Simulation summary

formula, space group, system, theory, cell volume per atom [Å³ per atom]
trigonal SrPbMgH₆, P3m1, -, DFT-PBEsol, 11.8
tetragonal Ba₅SrLa₂In₈, I4/mmm, +2% biaxial strain in the (100) plane, DFT-HSE06, 37.4
tetragonal CsAgC₂, P4₂/mmc, -, PET-OMat-S+D3(BJ) (machine-learned potential), 30.1
Nb4Mn2Ir4NiPtAl4, I-42m, -, DFT-r2SCAN, 14.5